Compound & Symmetry & System & Method & Remark & Result \\
\hline
W2Ta2C3Si & No. 12 & (010) face, 7.7-Å-thick slab & r2SCAN meta-GGA & - & calculated band gap 0.0 eV \\
CuBS2 & I-42d & Mo substituting for Cu, 1 in 10 & r2SCAN meta-GGA & - & net spin moment of the cell 1 μB; largest spin moment on one atom 0.437 μB \\
AgLaCa2F8 & No. 139 & neutral missing Ca atom, vs. pure elements, 24 atoms/cell & DFT (PBEsol) & - & formation energy 10.0 eV \\
BiLaLi2Se4 & No. 10 & neutral missing Li atom (site 2 of 2), vs. pure elements, 32 atoms/cell & MS-PBEl & doubtful: it includes the strain energy of another functional's geometry & formation energy 3.1 eV \\
MnPd9Au2 & P4/mmm & - & DFT (PBEsol) & - & density of states within about 0.4 eV of the Fermi level 1.150 states/eV per atom; spin polarisation near the Fermi level 5.81 %; largest spin moment on one atom 3.929 μB \\
SnTiCo2Cu2Se8 & No. 12 & - & PET-OMat-S (machine-learned potential) & doubtful: the cell and its end members may not have kept one structure & energy of mixing from CuCoSnSe4 and CuCoTiSe4 in the Imma structure 4.267 meV/atom \\
YGe & No. 62 & (100) face, 3.9-Å-thick slab & DFT-LDA & - & work function 3.0 eV \\
TaTi & No. 65 & (100) face, 4.6-Å-thick slab & HSE12 & doubtful: it includes the strain energy of another functional's geometry & surface energy 2.3 J/m2 \\